Simulation summary

r2SCAN ΔSCF on r2SCAN+rVV10 geometries run on bare α-Al2O3(0001), Co atom (bonded to 5 C and Co, and to Al of the surface) of intact adsorbed dicobalt hexacarbonyl tert-butylacetylene, coverage 0.73 per nm² (remark: not checked against measurements; a bond of the surface opens; less sure for a transition metal in a compound) finished: initial-state part of the Co 2p3/2 shift (relative to Co bonded to 5 C and Co in gaseous CCTBA) = 0.92 eV
r2SCAN+rVV10 run on α-cristobalite SiO2(101) with a single-silanol density of 4.9 nm⁻², gain peak (mostly the O-H stretch of hydrogen-bonded OH bonded to Si) in the infrared difference spectrum (after less before, reacting groups only, field normal to the surface, 20 cm-1 line width) of the step O-H* + Hf(NEt2)4 → O-Hf(NEt2)3* + HNEt2, cell covering 1.6 square nanometres (remark: such values missed their lab check in r2SCAN+rVV10; the product may have lower forms) finished: harmonic wavenumber = 2632 cm-1
r2SCAN+rVV10 run on wurtzite ZnO with 16.7% Na and 16.7% Y on the cation sublattice, σ = 0, Zn32Na8Y8O48 SQS (one configuration), homogeneous P reversal, wurtzite → h-BN-like → inverted wurtzite (remark: this method missed its lab check; real films switch at far lower fields) finished: intrinsic coercive field from the path's steepest slope (forward) = 8.5 MV/cm, intrinsic coercive field from the path's steepest slope (backward) = 7.1 MV/cm
r2SCAN+rVV10 run on hydrogen-terminated germanium (110) with one Ge-H bond per top-layer atom, etch step (*Ge)(*GeH)2Ge(OH) + H2O(g) + NH3(g) → (*GeH)2Ge(OH)2 + *GeH + NH3(g) (H2O breaking the Ge-Ge back bond, with NH3 as the proton's relay), computational cell spanning 1.36 nm² in the surface plane (remark: this method missed its lab check on barriers; a higher saddle may lie on the way; the saddle covers only a later part of the step; the saddle covers only part of the step) finished: reverse barrier (from the adsorbed products) = 0.80 eV
optB88-vdW on rev-vdW-DF2 geometries run on pristine AlN(10-10), ordered monolayer of the carboxylic acid C19H38O2 (R-COOH → RCOO* + H*, R = octadecyl, H* on a surface anion), packing density 4.32 molecules/nm², 2 per supercell (remark: not checked against measurements) finished: reaction energy per molecule (from the uncoated surface and the gas, negative if favourable) = -6.14 eV
r2SCAN on r2SCAN+rVV10 geometries run on (0001) face of GaN with three quarters of its outermost gallium atoms bound to OH and the remainder to H2O, Si atom (in C3H9Si; bonded to 3 C, and to O of the surface) of reacted SiMe3Cl (split into C3H10OSi (with OH from the slab, with no bond to the surface) and Cl (on Ga)), at a coverage of 0.95/nm² (remark: the slab has an unscreened polarization field; the surface is metastable, as it has a lower form; other products may be lower) finished: Bader charge of Si (ground state) = 2.90 e, Bader charge of Si (with the core hole, counting its charge) = 2.19 e, adsorbate's gain of Bader electrons with the core hole (which overstates the charge transfer) = 0.24
r2SCAN on r2SCAN+rVV10 geometries run on Si(100)-2×1 surface saturated with H–Si–Si–NH2 dimers, all oriented the same way within a row, C atom (in C2H6In; bonded to 3 H and In; one of 2 alike) of the adsorbed product of the step N-H* + InMe3 → N-InMe2* + CH4, at a coverage of 0.85/nm² (remark: the product may have lower forms) finished: Bader charge of C (ground state) = -0.20 e, Bader charge of C (with the core hole, counting its charge) = -1.18 e, adsorbate's gain of Bader electrons with the core hole (which overstates the charge transfer) = 0.16
HISS run on Ge3≡Ge• dangling bond near the Al2O3/Ge(001) interface, 0.6 Å into the Ge from interface 2, the lower (001) face of Ge against Al2O3, total charge +1, reaction: Ge-H → bare Ge + H in a nearby bond (remark: one path at one site in one model; a carrier stays in the bands, so the reacting atoms have another charge; not checked against measurements) finished: forward barrier = 2.36 eV, reverse barrier = 0.85 eV, reaction energy (final less initial state) = 1.52 eV
rev-vdW-DF2//r2SCAN+rVV10 run on fluorinated β-Ga2O3(010), with 11.6 F per nm², ligand transfer F* + Zn(CH3)2 → CH3* + ZnF(CH3), which hands CH3 to a top Ga atom (originally bonded to 3 F and 2 O), 1.37 nm² cell (remark: r2SCAN+rVV10 missed its lab check on barriers; no saddle was found; the product has a lower form; the surface is metastable, as it has a lower form) finished: overall barrier (largest rise from any state to a later one, desorption included) = 1.77 eV
r2SCAN with HSE06 band edges run on B-Nb2O5 [C2/c], Bi on Nb's site (remark: such peaks were too low in GaN) finished: emission peak if radiative (hole capture at charge -2) = 1.51 eV
transition-state theory on RPBE//r2SCAN+rVV10 run on otherwise H-covered 4H-SiC(11-20), reaction H(g) + F* → HF(g) (abstraction by a radical) at a surface Si atom, a neighbouring C bears H, 1.07 nm² cell (remark: r2SCAN+rVV10 missed its lab check on barriers; a barrierless path may exist; a lower path may exist) finished: log10 of the rate of crossing the barrier in s⁻¹ (from the gas at 1 Torr, per free site, 1100 °C) = 1.1, log10 of the rate of crossing the barrier in s⁻¹ (from the gas at 1 Torr, per free site, 1350 °C) = 1.9, log10 of the rate of crossing the barrier in s⁻¹ (from the gas at 1 Torr, per free site, 1600 °C) = 2.5
HSE run on cubic Zn4SeS3 [P-43m], N incorporated on the S sublattice, ordered alloy, chemical potentials referenced to the elemental phases (remark: not checked against measurements) finished: formation energy with Fermi level in mid gap = 2.73 eV, most stable charge with Fermi level in mid gap = -1 e, formation energy with Fermi level at valence band top (charge -1) = 4.24 eV